Computed values

With r2SCAN+rVV10, we obtain for monoclinic SrSnBr4 (#12) an electron effective mass along b of 0.29 m_e, a conduction-band effective mass at 14° from the normal to the (001) plane of 0.91 m_e and an electron mass 14° off the a-axis of 3.3 m_e.
With r2SCAN + spin-orbit coupling, we obtain for orthorhombic FeAlH3 (#63) a spin splitting of the valence band of 0.00 meV, a valence-band spin-splitting strength αv of 0.00 eV Å, a conduction-band spin splitting of 0.00 meV and a conduction band spin splitting parameter αc of 0.00 eV Å.
With r²SCAN, we obtain for hexagonal Ca2TaIr3 (#194) an optical dielectric constant (real part, 633 nm) of 1.8 and an imaginary permittivity ε″ at 633 nm of 25.
Calculations on garnet-type Cd3Sc2Ge3O12 with r²SCAN yield a ⟨q_Bader⟩(Cd) of 1.39 e, a ⟨q_Bader⟩(Sc) of 2.16 e, a ⟨q_Bader⟩(Ge) of 2.44 e and a ⟨q_Bader⟩(O) of -1.32 e.
Calculations on rhombohedral Sc4Ni3Ga (#166) with r²SCAN yield a cell volume per atom of 16.4 Å³ per atom.
Calculations on orthorhombic KCuCdF6 (#74) with r²SCAN yield a cell volume per atom of 14.4 Å³ per atom.
Calculations on orthorhombic SrCaB2O5 (#61) with r²SCAN yield a ΔE(VB1–VB2) of 0.00 eV.
Calculations on tetragonal LaNiRhP2 (#129) with r²SCAN yield a shear elastic modulus of 80.0 GPa, a tensile modulus of 204 GPa, a ν of 0.27, a mass per unit volume of 7.51 g/cm^3, an incompressibility K of 151 GPa and a universal anisotropy of 0.26.
Calculations on rhombohedral Sc4Ni3Au (#166) with r²SCAN yield a reflectance at 450 nm of 36 %, a reflectance at 550 nm of 34 %, a reflectance at 633 nm of 39 % and a reflectance at 650 nm of 41 %.
Calculations on Ni21Sb2P6 (Fm-3m) with r²SCAN yield a P 3p electron count per atom (filled states) of 3.8 and a band center ε_3p − EF of occupied P states of -6.23 eV.
With HSE, we obtain for cubic barium metatitanate a calculated direct band gap of 3.30 eV and a calculated Eg^SOC of 3.21 eV. Experiment gives it a band gap of 3.41 eV (thermal gap from high-temperature equilibrium conductivity (above 600 C), conductivity minimum vs PO2).
Calculations on CaAg2NpS4 (I-4m2) with r²SCAN yield a shortest Np–S bond length of 2.67 angstrom, a shortest Ag–S bond length of 2.73 angstrom and a shortest Ca–S bond length of 2.74 angstrom.